PBEsol predicts that the band of the bend of OH bonded to Hf (mixed with the torsion of OH bonded to Si; one mode per cell) at the reacting site after the step Hf-O-H* + ZrCl4 → Hf-O-ZrCl3* + HCl (earlier: HfCl4 binds at O-H and loses Cl as HCl, then H2O replaces the grafted group's Cl with OH, releasing HCl (three times)) on α-cristobalite SiO2(101) with 4.9 single silanols per nm² (1.6 nm² cell) (remark: not checked against measurements; the product may have lower forms; rough, from few k-points) has an IR intensity per cell summed over both in-plane directions of 81 km/mol.